DFT results

crystal & space group & system & theory & result & expt. \\
\hline
VRu3 & Pm-3m & - & SOGGA & D(E) averaged from about 0.4 eV below to about 0.4 eV above E_F 1.118 states/eV per atom & - \\
tetragonal UPS & P4/nmm, #129 & - & r²SCAN & D(E) averaged from about 0.4 eV below to about 0.4 eV above E_F 0.848 states/eV per atom; spin polarization around the Fermi energy 80.28 %; maximum local spin moment 2.398 Bohr magnetons & ordered moment = 1.6 μB (ZrSiS type, for U) \\
triclinic Ni4AlGaSi2Ge4 & P1, #1 & 2/2 SL & r²SCAN & D(E) averaged from about 0.4 eV below to about 0.4 eV above E_F 0.226 states/eV per atom & - \\
NbMoSe4 & R3m & 1 + 1 superlattice & r²SCAN+D3(BJ) & D(E) averaged from about 0.4 eV below to about 0.4 eV above E_F 0.390 states/eV per atom & - \\
rhombohedral Ta3W3Au2 intermetallic & R-3, #148 & 2/2 SL & HSE & D(E) averaged from about 0.4 eV below to about 0.4 eV above E_F 0.647 states/eV per atom & - \\
LaCd3 & Fm-3m & - & GGA-PBEsol & D(E) averaged from about 0.4 eV below to about 0.4 eV above E_F 0.426 states/eV per atom & - \\
monoclinic Zr2TiSnS2Se6 & Cm, #8 & 1/1 SL & BEEF-vdW & D(E) averaged from about 0.4 eV below to about 0.4 eV above E_F 0.176 states/eV per atom & - \\
Zr3SiB & Cmcm & - & r²SCAN & D(E) averaged from about 0.4 eV below to about 0.4 eV above E_F 0.717 states/eV per atom & - \\